## triclinic Hg<sub>6</sub>S<sub>2</sub>Te<sub>3</sub>Se (space group P1, #1)
optB86b-vdW results
remark: doubtful: it includes the strain energy of another functional's geometry
energy of mixing ΔE<sub>mix</sub> (reference states: Hg<sub>3</sub>SSe<sub>2</sub> and Hg<sub>3</sub>STe<sub>2</sub>, both in space group Cc): 2.237 meV/atom